{"formula": "interface of Pb0.5Ba0.5HfO3 with LaScO3 on LaScO3(001)", "xc": "a dielectric-dependent hybrid + spin-orbit coupling", "remark": "this method failed a lab check: barrier for electrons", "conduction band offset of LaScO3 with respect to Pb0.5Ba0.5HfO3 [eV]": 1.678}
{"formula": "interface of Ga0.1875In0.8125As with GaSb0.6875As0.3125 on In0.6875Ga0.3125As(001)", "xc": "HSE06 + spin-orbit coupling", "conduction band offset of GaSb0.6875As0.3125 with respect to Ga0.1875In0.8125As [eV]": 0.649, "valence band offset of Ga0.1875In0.8125As with respect to GaSb0.6875As0.3125 [eV]": -0.443, "calculated band gap of Ga0.1875In0.8125As [eV]": 0.409, "calculated band gap of GaSb0.6875As0.3125 [eV]": 0.615}
{"formula": "tetragonal AgLaOS(001) deposited on cubic YN(100)", "xc": "r2SCAN+rVV10", "W_sep [J/m²]": 1.68, "closest atomic contact across the interface [Å]": 2.18, "interfacial dipole [eV]": 1.05}
{"formula": "VH2/InGaAs2(001) contact", "xc": "r2SCAN with HSE06 band edges", "remark": "this method failed its lab check", "n-type Schottky barrier height [eV]": -0.21, "p-type Schottky barrier height [eV]": 0.73}